DFT results

Crystal  Case  Method  Work function [eV]
TaSe2  neutral Se vacancy in a sheet, 36-atom cell  PBE  5.17